DFT results

Compound; System; Theory; Remark; C_Q(¹⁷O) [MHz]; Electric field gradient asymmetry parameter
reduced-density amorphous InGaZnO4 (ρ = 5.53 g cm⁻³); "O atom (bonded to 2 Ga and 1 Zn; 3.27 Å from the defect) at an O vacancy (charge +2; the missing O was bonded to 1 In, 1 Ga and 2 Zn; nearest metals Ga at 2.4 Å, In at 2.5 Å, Zn at 2.5 Å, Zn at 2.8 Å and Ga at 3.2 Å)"; r2SCAN meta-GGA; "such values missed their lab check; a learned potential made the glass"; 4.75; 0.60